Computed values

- perovskite SrZrO₃ supercell of 8 formula units with 2 Sr replaced by Gd and another 1 Sr removed, most stable configuration found, stress-free, Pm symmetry, pseudocubic setting (a ≤ b ≤ c): DFT (PBEsol) (remark: not checked against measurements; the cell is polar, so this may be a frozen ferroelectric's response; includes local shifts around the defects) polarization P from ionic displacements and formal charges 13.0 μC/cm2
- amorphous ZrSiO₄ with one added Mg atom, charge state q = +2, electron chemical potential at midgap, average over the cells' most stable sites: HSE06 on r2SCAN geometries (remark: not checked against measurements; a learned potential made the glass) solution energy relative to a free magnesium atom -5.47 eV